the gas-phase ligand exchange SnH3(CH3) + BH3 → SnH4 + BH2CH3 by transition-state theory with Eckart tunneling on PW6B95-D3(BJ)//ωB97X-D3(BJ) (remark: not checked against measurements) → log10 rate constant (cm3 molecule-1 s-1, 100 °C, high-P limit) -17.8, log10 rate constant (cm3 molecule-1 s-1, 200 °C, high-P limit) -16.8, log10 rate constant (cm3 molecule-1 s-1, 300 °C, high-P limit) -16.1, log10 rate constant (cm3 molecule-1 s-1, 400 °C, high-P limit) -15.6
gas-phase Mo(CH$_2$CHCH$_2$)$_4$ + AlH$_3$ ligand-exchange product complex before dissociation into MoH(CH$_2$CHCH$_2$)$_3$ and AlH$_2$(CH$_2$CHCH$_2$), spin singlet by r2SCAN-D4//ωB97X-D3(BJ) (remark: not checked against measurements) → ΔH_298 with respect to the isolated reactants -144.8 kJ mol⁻¹
O$_2$ adsorbed on fluorinated α-Al$_2$O$_3$(0001) with 5.1 terminal F and 5.1 bridging F per nm², intact molecule, surface coverage 0.73 nm^-2 by rev-vdW-DF2//r2SCAN+rVV10 (remark: not checked against measurements) → E$_{ads}$ (negative for stable adsorption) -0.11 eV
gas-phase abstraction reaction of RhH(CO)$_4$ with CF$_3$ to give Rh(CO)$_4$ and CHF$_3$ by transition-state theory with Eckart tunneling on PW6B95-D3(BJ)//ωB97X-D3(BJ) (remark: not checked against measurements; overstated, as the saddle lies below the reactants) → log10 rate constant (cm3 molecule-1 s-1, 100 °C, high-P limit) -13.5, log10 rate constant (cm3 molecule-1 s-1, 200 °C, high-P limit) -13.7, log10 rate constant (cm3 molecule-1 s-1, 300 °C, high-P limit) -13.7, log10 rate constant (cm3 molecule-1 s-1, 400 °C, high-P limit) -13.8